oxygen vacancy with an added fluorine atom near the interface of orthorhombic HfO₂(100) deposited on amorphous SiO₂, d = 0.3 Å from interface 1, in the o-HfO₂ region by DFT-r2SCAN (remark: one site in one model; not checked against measurements) → binding energy (positive if bound) relative to a free F atom (Fermi level at the VBM of orthorhombic HfO2) 3.35 eV, binding energy (positive if bound) relative to a free F atom (Fermi level at mid-gap of orthorhombic HfO2) 5.80 eV, binding energy (positive if bound) relative to a free F atom (Fermi level at the CBM of orthorhombic HfO2) 3.11 eV
Ga dangling bond (backed by three N) after F addition, near the SiO₂/GaN(11̄00) interface, z = 0.7 Å into GaN, with z = 0 at interface 2 by HISS (remark: one site in one model; the site was built around H, so may be tight; a lower structure may be missing; not checked against measurements) → F binding energy at fixed charge state q = 0 (free-atom reference, positive = bound) 5.32 eV, binding energy of F in the p-type limit (EF at the GaN VBM, free-atom reference, positive if bound) 1.98 eV, F binding energy relative to the gas-phase atom (positive when bound, EF midway between the VBM and CBM of GaN) 4.01 eV, F removal energy referenced to the free atom at EF = Ev + Eg of GaN (positive if bound) 5.32 eV
an O vacancy with added F near the interface of amorphous Al2O3 on β-Ga2O3(-201), 1.4 Å into the amorphous Al2O3 from interface 1 by DFT-r2SCAN (remark: one site in one model; not checked against measurements) → F binding energy at fixed charge state q = +1 (free-atom reference, positive = bound) 7.78 eV, binding energy (positive if bound) relative to a free F atom (Fermi level at the CBM of β-Ga2O3) 7.45 eV